Computed values

r2SCAN meta-GGA predicts that trigonal Ca<sub>3</sub>Ag<sub>2</sub>Sn (space group P-3m1, trigonal) has a shear modulus G of 25 GPa and a Young's modulus (Y) of 63 GPa. r2SCAN+rVV10 predicts that beta′-Mg<sub>9</sub>Si<sub>5</sub> has a shear modulus G of 43 GPa and a Young's modulus (Y) of 105 GPa. r2SCAN+rVV10 predicts that orthorhombic Y<sub>3</sub>Pd<sub>2</sub>Ag<sub>3</sub> (space group Cmcm, orthorhombic) has a shear modulus G of 30 GPa and a Young's modulus (Y) of 80 GPa. r2SCAN meta-GGA predicts that monoclinic TiSi<sub>17</sub>N<sub>24</sub> (space group Pm, monoclinic) has a shear modulus G of 120 GPa and a Young's modulus (Y) of 310 GPa. r2SCAN+rVV10 predicts that monoclinic HgH<sub>10</sub>C<sub>6</sub>O<sub>2</sub> (space group P2<sub>1</sub>/c, monoclinic) has a shear modulus G of 6 GPa and a Young's modulus (Y) of 15 GPa. r2SCAN+D4 gives orthorhombic Y<sub>3</sub>C (space group Immm, orthorhombic) a shear modulus G of 38 GPa and a Young's modulus (Y) of 94 GPa. r2SCAN meta-GGA predicts that triclinic Sr<sub>13</sub>Ir<sub>2</sub> (space group P-1, triclinic) has a shear modulus G of 9 GPa and a Young's modulus (Y) of 21 GPa. r2SCAN meta-GGA predicts that orthorhombic Co<sub>2</sub>CuGe<sub>2</sub> (space group Pnma, orthorhombic) has a shear modulus G of 58 GPa and a Young's modulus (Y) of 154 GPa. r2SCAN+rVV10 predicts that orthorhombic FeB<sub>4</sub> (iron tetraboride) (space group Pnnm, orthorhombic) has a shear modulus G of 208 GPa and a Young's modulus (Y) of 502 GPa. r2SCAN meta-GGA gives monoclinic Fe<sub>2</sub>Co<sub>13</sub> (space group C2/m, monoclinic) a shear modulus G of 81 GPa and a Young's modulus (Y) of 216 GPa. r2SCAN+U+rVV10 predicts that tetragonal Cs<sub>4</sub>Mn<sub>3</sub>Cl<sub>10</sub> (space group I4/mmm, tetragonal) has a shear modulus G of 12 GPa and a Young's modulus (Y) of 31 GPa. r2SCAN+rVV10 predicts that tetragonal In<sub>2</sub>AlN<sub>3</sub> (space group I-4m2, tetragonal) has a shear modulus G of 71 GPa and a Young's modulus (Y) of 187 GPa.